First-principles data

Y<sub>2</sub>CoCuC (P4/mmm, #123) by DFT (r2SCAN) → formation energy -0.3 eV per atom
Ag<sub>2</sub>HgSnBr<sub>6</sub> (R3, #146), 119Sn Mössbauer spectrum by r2SCAN+rVV10 → isomer shift against CaSnO3 or SnO2 (Sn) 4.15 mm/s, quadrupole splitting (Sn) -0.11 mm/s, field gradient Vzz (Sn) 1.33 ×10²¹ V/m², field gradient's asymmetry (Sn) 0.00
Ba<sub>3</sub>PaO<sub>6</sub> (R-3, #148) by DFT (r2SCAN) → states at the Fermi level per eV per atom of its element (Ba 5d) 0.090, states at the Fermi level per eV per atom of its element (Pa 6d) 0.004, states at the Fermi level per eV per atom of its element (Pa 5f) 0.26, states at the Fermi level per eV per atom of its element (O 2p) 0.57
La<sub>2</sub>Ni<sub>3</sub>Ru (R-3m, #166) by DFT (r2SCAN) → electrons per atom (filled shells, Ru 4d) 7.4, band centre from the Fermi level (filled shells, Ru 4d) -1.97 eV
C<sub>18</sub>H<sub>18</sub>CoN<sub>4</sub>O<sub>6</sub> (P-1, #2) by r2SCAN+rVV10 → elastic constant (C11) 27.2 GPa, elastic constant (C12) 18.8 GPa, elastic constant (C13) 18.1 GPa, elastic constant (C22) 57.7 GPa, elastic constant (C23) 12.3 GPa, elastic constant (C33) 43.7 GPa
SrMgAsBr (R-3m, #166) by r2SCAN+rVV10 → mean Bader charge (Sr) 1.51 e, mean Bader charge (Mg) 1.59 e, mean Bader charge (As) -2.31 e, mean Bader charge (Br) -0.80 e
CuSnSbS<sub>4</sub> (Imma, #74) by DFT (r2SCAN) → theoretical band gap 0.0 eV
YScRuIn (P4mm, #99) by DFT (r2SCAN) (remark: metallic, and in good metals electrons carry most of the heat) → bulk over shear modulus 2.01, longitudinal sound speed 4.69 km/s, transverse sound speed 2.57 km/s, mean sound speed 2.86 km/s, Debye temperature 308 K, minimum lattice thermal conductivity 0.71 W/(m K)
La<sub>4</sub>Mn<sub>2</sub>As<sub>5</sub> (P-3m1, #164) by r2SCAN+rVV10 → resistivity times mean free path along worst axis 101 ×10⁻¹⁶ Ω m²
Ca<sub>2</sub>LaBiO<sub>6</sub> (P2<sub>1</sub>/c, #14) by DFT (r2SCAN) → bulk modulus 117 GPa
SrLaCuSe<sub>3</sub> (Pnma, #62) by r2SCAN+rVV10 → energy above hull 12 meV/atom, cohesive energy 4.90 eV/atom, density 5.86 g/cm³
Ni6Cu5Ge (Immm) by DFT (r2SCAN) → nearest neighbours (Ni–Cu) 2.41 Å, nearest neighbours (Ni–Ge) 2.42 Å
SrRuIrB<sub>2</sub> (I-4m2, #119) by DFT (r2SCAN) → volume 17 Å³ per atom
CaMg2Au4 (I4/mmm) by DFT (r2SCAN) → theoretical band gap 0.0 eV
Th2Ni17-type Y<sub>2</sub>Co<sub>17</sub> by DFT (r2SCAN) → nearest neighbours (Co–Co) 2.28 Å, nearest neighbours (Y–Co) 2.89 Å
Tl<sub>4</sub>AgNp<sub>3</sub>O<sub>12</sub> (Im-3m, #229) by DFT (r2SCAN) → theoretical band gap with spin-orbit coupling 0.00 eV
Na<sub>3</sub>Ca<sub>2</sub>NbSe<sub>6</sub> (C2/m, #12) by hybrid DFT (HSE06) → theoretical least direct gap 1.45 eV, theoretical band gap with spin-orbit coupling 1.15 eV, theoretical least direct gap with spin-orbit coupling 1.29 eV
Ba5PdAu4 (P4/mmm) by DFT (r2SCAN) → shear modulus 14.3 GPa, Young's modulus 37.9 GPa, Poisson ratio 0.33, density 8.46 g/cm³, hydrostatic bulk modulus 36.9 GPa, universal anisotropy index 0.19
Ba6AlSb2 (P-62m) by r2SCAN+rVV10 → electrons per atom (filled shells, Sb 5p) 4.9, band centre from the Fermi level (filled shells, Sb 5p) -2.39 eV
MoNi<sub>3</sub>Pt<sub>4</sub> (I4/mmm, #139) by DFT (r2SCAN) → log moment slope with log volume 2.46, hydrostatic bulk modulus 246 GPa
LaCrOS<sub>2</sub> (Pnma, #62) by r2SCAN shifted to the HSE06 gap → refractive index at long wavelengths 2.68, electronic permittivity 7.20, refractive index at 589 nm 2.98, birefringence at long wavelengths 0.262, birefringence at 589 nm 0.475, onset of direct absorption at 1 per μm 2.53 eV
K<sub>2</sub>Cr<sub>2</sub>TiSe<sub>6</sub> (C2/m, #12) by r2SCAN+rVV10 → magnetisation 0.26 T
YIr<sub>2</sub>Si (I4<sub>1</sub>/amd, #141) by DFT (r2SCAN) → volume 18 Å³ per atom
Ta<sub>2</sub>Cr<sub>4</sub>Si<sub>5</sub> (Ibam, #72) by DFT (r2SCAN) → formation energy -0.4 eV per atom